Calculated properties

## ThSnTe3 in P21/m, No. 11
r²SCAN+rVV10 results
electron DOS effective mass: 1.5 m_e
N_c at room temperature: 4.6e+19 cm^-3
energy separation to the next conduction band: 0.05 eV
m_h*: 0.63 m_e
density-of-states mass m_d* for holes: 0.86 m_e
effective valence band density of states (300 K): 2e+19 cm^-3

## C12H24B2F8GdNa5O21 in R32, No. 155
r²SCAN+rVV10 results
electron DOS effective mass: 15 m_e
N_c at room temperature: 1.4e+21 cm^-3
separation between the lowest conduction band and the next one of the same spin: 0.08 eV
energy separation to the opposite-spin conduction band minimum: 0.48 eV
m_h*: 32 m_e
density-of-states mass m_d* for holes: 16 m_e

## Gd4Ga2O9 in P21/c
r2SCAN results
electron DOS effective mass: 0.49 m_e
N_c at room temperature: 8.5e+18 cm^-3
separation between the lowest conduction band and the next one of the same spin: 0.63 eV
m_h*: 3.1 m_e
density-of-states mass m_d* for holes: 3.7 m_e
effective valence band density of states (300 K): 1.8e+20 cm^-3

## Ba2La2ZnW2O12 in R-3, No. 148
r2SCAN results
electron DOS effective mass: 9.2 m_e
N_c at room temperature: 7e+20 cm^-3
energy separation to the next conduction band: 0.05 eV
m_h*: 5.3 m_e
density-of-states mass m_d* for holes: 14 m_e
effective valence band density of states (300 K): 1.4e+21 cm^-3

## Ag2HgMnCl6 in R3, No. 146
r²SCAN+U+rVV10 results
electron DOS effective mass: 0.51 m_e
N_c at room temperature: 9.1e+18 cm^-3
separation between the lowest conduction band and the next one of the same spin: 0.60 eV
m_h*: 4.2 m_e
density-of-states mass m_d* for holes: 5.5 m_e
effective valence band density of states (300 K): 3.2e+20 cm^-3

## NaFeTiTe3 in P-1
r2SCAN results
electron DOS effective mass: 2.5 m_e
N_c at room temperature: 1e+20 cm^-3
separation between the lowest conduction band and the next one of the same spin: 0.02 eV
m_h*: 1.2 m_e
density-of-states mass m_d* for holes: 3.7 m_e
effective valence band density of states (300 K): 1.8e+20 cm^-3

## Cs2Ag2ThSe4 in C2/m
r²SCAN+rVV10 results
electron DOS effective mass: 0.81 m_e
N_c at room temperature: 1.8e+19 cm^-3
energy separation to the next conduction band: 0.52 eV
m_h*: 0.99 m_e
density-of-states mass m_d* for holes: 2.7 m_e
effective valence band density of states (300 K): 1.1e+20 cm^-3

## HgAuF5 in P-1
r²SCAN+rVV10 results
electron DOS effective mass: 0.49 m_e
N_c at room temperature: 8.5e+18 cm^-3
energy separation to the next conduction band: 0.59 eV
m_h*: 1.5 m_e
density-of-states mass m_d* for holes: 1.7 m_e
effective valence band density of states (300 K): 5.6e+19 cm^-3